DFT results

H at an interstitial site in amorphous In-Sn oxide (In:Sn = 5:1 at. ratio), site-averaged by HSE06 (relaxed in HSE06) + transition-state theory with r2SCAN prefactors (remark: a learned potential made the glass; not checked against measurements; in r2SCAN it would probably ionise first at most sites; a larger cell would probably lower r2SCAN's barrier at some sites) → common logarithm of the jump frequency in s⁻¹ for the lowest-barrier H migration step among metal cations, charge state -1, at 100 °C 2.4, common logarithm of the jump frequency in s⁻¹ for the lowest-barrier H migration step among metal cations, charge state -1, at 250 °C 5.6, common logarithm of the jump frequency in s⁻¹ for the lowest-barrier H migration step among metal cations, charge state -1, at 400 °C 7.4